| Compound | Symmetry | Case | Functional | Remark | Result |
|---|---|---|---|---|---|
| amorphous oxide with a metal composition of In:Ga:Zn = 2:1:3 | - | O atom (neighbours Ga at 1.91 Å (which has 3 O), Zn at 1.95 Å (4 O), Ga at 1.96 Å (5 O), Zn at 2.04 Å (4 O); 2.73 Å from the defect) at an O vacancy (charge +1; the missing O was bonded to 1 In, 1 Ga and 1 Zn; nearest metals Ga at 2.0 Å, Zn at 2.2 Å, In at 2.3 Å, In at 2.9 Å and Zn at 3.2 Å) | LAK on r²SCAN geometries | a learned potential made the glass; this form is never the stable one in HSE06 | net s spin on the atom (in its PAW sphere) 0.005 electrons; net p spin on the atom (in its PAW sphere) 0.046 electrons |
| amorphous Al2O3 with 7.2 OH per nm² | - | reaction [C4H10O3P]* + Mo(PhEt)2 → [C4H10O3P]Mo(PhEt)* + PhEt (Mo(PhEt)2 = bis(ethylbenzene)molybdenum) at a full inhibitor layer of butylphosphonic acid (bound by BuPO3H2 + OH* → PC4H10O3* + H2O; 5.4 per nm²), 1.11 nm² cell | rev-vdW-DF2//r²SCAN+rVV10 | not checked against measurements; one patch of a glass that a learned potential made; the reference layer relaxed to a lower form; the separated products may be too high; the slab has a lower form | reaction energy (from the separated reactants to the separated products) 2.58 eV |
| reaction BH₃* + Cl* → BH₂* + HCl* on Rh(111) precovered with 6.0 Cl per nm² | - | surface cell area 1.01 nm² | r²SCAN+rVV10//rev-vdW-DF2 | not checked against measurements; the slab's lower magnetic state isn't used | reaction energy (each species adsorbed separately) 0.33 eV |
| InGaZnO₄ (space group R3m) with 6.25% Sb substitution on the Zn sublattice (7.7×10²⁰ cm⁻³) | - | Ga and Zn on separate crystal planes, periodically arranged neutral dopants, cell fixed to the undoped r2SCAN one, site point group m, spin-orbit interaction omitted | TASK on r²SCAN geometries | not checked against measurements | dopant scattering potential for electrons (rms matrix element times cell volume, between states 0.60 Å⁻¹ apart and 1.09 eV from the band edge) 140 eV Å³ |
| clean m-HfO₂(-111) | - | ligand transfer O* + PCl3 → O-PCl2* + Cl*, which hands Cl to a top Hf atom (originally bonded to 6 O), 1.31 nm² surface cell | rev-vdW-DF2//r²SCAN+rVV10 | not checked against measurements | adsorption energy before reaction (negative if bound) -0.90 eV |
| adsorbed CH₃CCH on Si-terminated TaSi₂(10-12) | - | - | detailed balance with unit sticking on r²SCAN+rVV10//rev-vdW-DF2 | the same calculation in rev-vdW-DF2 missed its lab check on binding energies | log10 of the desorption rate constant in s⁻¹ (200 °C) -10.3; log10 of the desorption rate constant in s⁻¹ (300 °C) -5.4; log10 of the desorption rate constant in s⁻¹ (400 °C) -2.0 |
| alpha-gallium oxide | R-3c, no. 167 | As on the Ga site (AsGa), with 1 × 10²⁰ cm⁻³ of charge-neutral defects | r²SCAN + T-matrix and Boltzmann transport | this method missed its lab check | mean phonon-defect scattering rate from the mass change alone (1.5 THz) 0.0014 ns⁻¹; mean phonon-defect scattering rate from the mass change alone (2 THz) 0.0051 ns⁻¹; mean phonon-defect scattering rate from the mass change alone (3 THz) 0.040 ns⁻¹; mean phonon-defect scattering rate from the mass change alone (4 THz) 0.30 ns⁻¹; mean phonon-defect scattering rate from the mass change alone (6 THz) 0.51 ns⁻¹; mean phonon-defect scattering rate from the mass change alone (8 THz) 0.67 ns⁻¹ |
| LuPdAl | P-62m | - | r2SCAN meta-GGA | - | lattice constant a 7.094 Å; lattice constant c 3.904 Å |
| an isolated pair of neutral Ga and Ir atoms | - | lowest electronic state found, relative to the separate atoms | scalar-relativistic PBE0 | not checked against measurements; lacks spin-orbit coupling, which matters here | interaction energy (1 Å apart) 176.8 eV; interaction energy (1.1 Å apart) 110.4 eV; interaction energy (1.2 Å apart) 69.28 eV; interaction energy (1.3 Å apart) 43.14 eV; interaction energy (1.4 Å apart) 26.25 eV; interaction energy (1.5 Å apart) 15.35 eV |
| interstitial H in non-crystalline Ga-Zn oxide of metal ratio Ga:Zn = 2:1 | - | structure 1, 168 atoms per cell | HSE06 + transition-state theory with r²SCAN prefactors | a learned potential made the glass; the activation energy is too high, to judge by measurements | activation energy of the defect's diffusivity (charge +1, 100 to 400 °C) 1.15 eV; log10 of the diffusivity's Arrhenius prefactor in cm²/s (charge +1, 100 to 400 °C) -1.1 |
| amorphous In-Ga-Zn oxide (In:Ga:Zn = 3:1:1) | - | In atom (bonded to 6 O; 3.94 Å from the defect) at interstitial H (charge +1; as a hydroxyl; nearest metals In at 2.4 Å, In at 2.8 Å, Zn at 2.8 Å, In at 2.8 Å and In at 2.9 Å) | r2SCAN meta-GGA | not checked against measurements; a learned potential made the glass; without the cell's charged background, about 0.2 eV higher per unit of positive charge; with the core hole its sign may differ | initial-state In 1s binding-energy shift (relative to its element's mean in the defect-free film) 0.17 eV; initial-state In 1s binding-energy shift (relative to the same atom without the defect) 0.01 eV |
| AlBr/Al₃Sc(111) with mixed Al/Sc termination | - | - | rev-vdW-DF2 | - | shortest bond from adsorbate Al to surface Al 2.60 Å; Al-Br bond length within the adsorbate 2.29 Å |
| InGaZnO₄ in the amorphous phase | - | O atom (bonded to 2 Ga and 1 Zn; 2.96 Å from the defect) at an O vacancy holding one H (charge +1; as H on metal; the missing O was bonded to 1 In, 2 Ga and 1 Zn; nearest metals Ga at 1.8 Å, Zn at 2.1 Å, In at 2.3 Å, Ga at 2.3 Å and Ga at 3.4 Å) | r2SCAN meta-GGA | not checked against measurements; a learned potential made the glass; without the cell's charged background, about 0.2 eV higher per unit of positive charge; with the core hole its sign may differ | initial-state O 1s binding-energy shift (relative to its element's mean in the defect-free film) -0.08 eV; initial-state O 1s binding-energy shift (relative to the same atom without the defect) 0.07 eV |
| F on O's site in a stack of amorphous Ta2O5 between TiN(001) electrodes with 5.2 more O per nm² | - | 10.6 Å from the electrode's outer plane at interface 1, in the amorphous Ta2O5, at a site bonded to 2 Ta, 8.6×10¹³ per cm² | LAK | one site in one model; includes a wider rearrangement of the stack; not checked against measurements | formation energy at the electrode's Fermi level (against F2 molecules and O2 molecules) -0.47 eV |
| aqueous conversion of [Ba(C6H5O7)(H2O)5]⁻ (distorted dodecahedral, singlet, ligand bound by 1 alcohol OH and 2 carboxyl O, protonated at coordinated alcohol O) to [Ba(C6H5O7)(H2O)6]⁻ (capped square antiprismatic, singlet, ligand bound by 1 alcohol OH and 2 carboxyl O, protonated at coordinated alcohol O) | - | balanced by liquid water; ligand, in any protonation state: citrate | ωB97M-V/SMD//B3LYP-D4 with no outer waters | not checked against measurements | standard Gibbs energy change at 25 °C 18.3 kJ/mol |
| tetragonal (P42/nmc) phase of Hf₀.₅Zr₀.₅O₂ doped with Y on 6.25% of cation sites, with 1.56% of the O sites vacant for charge compensation | - | epitaxial constraint: polar phase (001), biaxial strain +1%, orientation of lowest energy for this phase, 1 SQS, Hf₁₅Zr₁₅Y₂O₆₃ | r²SCAN+rVV10 | not checked against measurements; the tetragonal cell is distorted, and is tetragonal only on average | mean optical permittivity 4.79 |
| gas-phase reaction GeF4(NHMe2) → GeF4 + HNMe2 | - | - | CCSD(T)//PBE0-D3(BJ) | not checked against measurements | bond dissociation enthalpy at 298 K 93.6 kJ/mol |
| GaN in the layered hexagonal phase, with the layers constrained to be flat | - | εxx = εyy = +2% referred to the wurtzite phase's (0001) plane | DFT (PBEsol) | not checked against measurements | lattice constant a 3.246 Å; lattice constant c 4.877 Å |
| Pca2₁ ZrO₂ with 6.25% Gd on cation sites, compensated by vacancies on 1.56% of O sites | - | epitaxial constraint: polar phase (111), biaxial strain -1%, orientation of lowest energy for this phase, 1 SQS, Zr₃₀Gd₂O₆₃ | r²SCAN+rVV10 | - | effective coordination number of Gd 7.0; mean bond length of Gd 2.321 Å; effective coordination number of Zr 6.6; mean bond length of Zr 2.138 Å; effective coordination number of O 3.4; mean bond length of O 2.143 Å |
| Pca2₁ ZrO₂ with 6.25% B on cation sites, compensated by vacancies on 1.56% of O sites | - | σ = 0, single SQS configuration, Zr₃₀B₂O₆₃ | DFT (PBEsol) | not checked against measurements | lattice constant a 5.252 Å; lattice constant b 5.037 Å; lattice constant c 5.078 Å |
| gas-phase reaction Ru(cymene)(chd) → Ru(cymene) + chd | - | chd: 1,3-cyclohexadiene, cymene: p-cymene | PBE0-D3(BJ) | not checked against measurements | reaction enthalpy at 298 K 352.7 kJ/mol; reaction entropy at 298 K and 1 bar 223 J/(mol K) |
| the reaction CH2C* → CH2* + C* on Ni-terminated δ-Ni2Si(100) (axes b < a < c) | - | - | rev-vdW-DF2 | - | C-C distance in the transition state (breaking bond) 2.05 Å; magnitude of the transition state's imaginary frequency (rigid slab) 272 cm-1; net Bader charge on the adsorbate in the transition state -1.50 e; zero-point correction to the forward barrier -0.06 eV |
| Si(100)(2×1) with two Cl atoms per dimer (one on each Si) | - | etch step (*Si)2(*SiCl)SiCl + H2O(g) + H2O(g) → (*Si)2(*SiCl)Si(OH) + HCl(g) + H2O(g) (H2O replacing Cl, with a second H2O as the proton's relay), 1.18 nm² surface cell | rev-vdW-DF2//r²SCAN+rVV10 | r2SCAN+rVV10 missed its lab check on barriers | activation barrier (from the adsorbed state) 0.26 eV; transition-state energy (relative to the separated reactants) -0.26 eV; reverse barrier (from the adsorbed products) 0.36 eV; overall barrier (largest rise from any state to a later one, desorption included) 0.77 eV |
| CaTiO₃ perovskite | - | (001) film clamped to the lattice of SrMoO3, space group Pmn21, pseudocubic axes a ≤ b | DFT (PBEsol) | not checked against measurements | mean polar displacement of Ti along a 0.153 Å; mean polar displacement of Ti along b 0.153 Å; mean polar displacement of Ti along c 0.000 Å |
| gas-phase ion-pair formation e⁻ + Hf(SMe)4 → Hf(SMe)3⁺ (rearranged) + SMe⁻ + e⁻ | - | - | PBE0-D3(BJ)//ωB97X-D3(BJ) | not checked against measurements | thermochemical threshold energy at 0 K 8.44 eV |
| CuAl | C2/m, no. 12 | Ni on the Cu site (NiCu), Cu sublattice 4i, first neighbor Al, first-neighbor distance 2.38 Å, cell choice β = 125° | RPBE | not checked against measurements | formation energy relative to that of Ni's most stable site (extreme Cu-rich limit, where a native defect costs no energy) 0.00 eV; formation energy relative to that of Ni's most stable site (extreme Al-rich limit, where a native defect costs no energy) 0.00 eV; formation energy relative to that of Ni's most stable site (chemical potentials midway between their two extremes) 0.00 eV |
| second intermediate in the aqueous cleavage of the Si-Si bond of SiH2(OH)-Si(SiH3)3 (a cluster model of silicon) by OH⁻ | - | 3 further explicit waters, etchant at 1 mol/L, associative path; at this point: with the bond broken and a new group on the center | ωB97M-V/SMD//B3LYP-D4 | - | intrinsic atomic orbital charge on the central Si 1.37 e; intrinsic atomic orbital charge on the leaving Si -0.51 e |
| β-Si₃N₄(0001) with 6.0 surface NH₂ and 6.0 surface NH species per square nanometre | - | reaction N-Hf(NH2)2(NEtMe)* + NH3 → N-Hf(NH2)3* + HNEtMe (co-reactant's ligand exchange; following N-H* + Hf(NEtMe)4 → N-Hf(NEtMe)3* + HNEtMe and then N-Hf(NEtMe)3* + NH3 → N-Hf(NH2)(NEtMe)2* + HNEtMe and then N-Hf(NH2)(NEtMe)2* + NH3 → N-Hf(NH2)2(NEtMe)* + HNEtMe; the grafted Hf is bonded to one NH and one NH2 of the surface), 1.50 nm² surface cell | rev-vdW-DF2//r²SCAN+rVV10 | not checked against measurements | adsorption energy before reaction (negative if bound) -0.53 eV; reaction energy (from the separated reactants to the separated products) 0.19 eV; reaction energy (from the separated reactants to the separated products, at the best site found) 0.17 eV; reaction energy (from the separated reactants to the adsorbed products, before desorption) -0.08 eV; desorption energy of the gaseous product 0.27 eV |
| adsorbate-free Mo (110) facet | - | C atom (bonded to H, 2 C and Co, and to 2 Mo of the surface) of intact adsorbed CoCp2, adsorbate coverage of 0.89 per nm² | r²SCAN ΔSCF on r²SCAN+rVV10 geometries | not checked against measurements; partly dissociated, with a bond stretched by over 18% | core-level C 1s binding-energy shift (relative to C bonded to 4 H in gaseous CH4, after adding the adsorbate-free surface's work function) -1.36 eV; initial-state part of the C 1s shift (relative to C bonded to 4 H in gaseous CH4, after adding the adsorbate-free surface's work function) 3.04 eV; final-state (screening) part of the C 1s shift (relative to C bonded to 4 H in gaseous CH4, after adding the adsorbate-free surface's work function) -4.40 eV |
| H:Si(001)-2×1 | - | neutral Bi atom on Si's site, 2.36 nm² supercell | r²SCAN+rVV10 | its k-points omit Γ, so the gap may be too wide | highest occupied level of the slab (with Bi in the fourth atomic layer (between the dimer rows), relative to vacuum) -3.73 eV; lowest unoccupied level of the slab (with Bi in the fourth atomic layer (between the dimer rows), relative to vacuum) -3.63 eV |
| reaction in water in which HF and H₃O⁺ jointly split the Ti–N bond of a Ti(OH)₃-NH₂ cluster mimicking an oxidized titanium nitride surface | - | via initial addition of the incoming ligand to the metal, 1 M etchant as a preformed complex, 3 added explicit waters | ωB97M-V/SMD//B3LYP-D4 | this method missed its lab check; includes the metal's uptake of water; the metal may hold too few waters | Gibbs energy of the reactant complex relative to the separated reactants (25 °C) -60.6 kJ/mol; Gibbs energy of the first transition state relative to the separated reactants (Ti-F forms and 2 H transfers, 25 °C) -39.6 kJ/mol; Gibbs energy of the intermediate relative to the separated reactants (with the bond whole and a new group other than water on the metal, 25 °C) -98.0 kJ/mol; Gibbs energy of the second transition state relative to the separated reactants (Ti-N breaks and H transfer, 25 °C) -54.8 kJ/mol; Gibbs energy of the product complex relative to the separated reactants (25 °C) -87.5 kJ/mol |
| Y–O bond cleavage in YCl₂(H₂O)-OY(OH)₂(H₂O) (a cluster model of Y₂O₃) by OH⁻ in aqueous solution | - | 3 extra explicit H2O, [etchant] = 1 M, hydrolysis pathway | PBE0-D3(BJ)/SMD//B3LYP-D4 | this method missed its lab check; includes the metal's uptake of water; the metal may hold too few waters; forms with a further bridge, which can be much lower, were left out | Gibbs energy of the reactant complex relative to the separated reactants (25 °C) -77.0 kJ/mol; Gibbs energy of the product complex relative to the separated reactants (25 °C) -35.2 kJ/mol |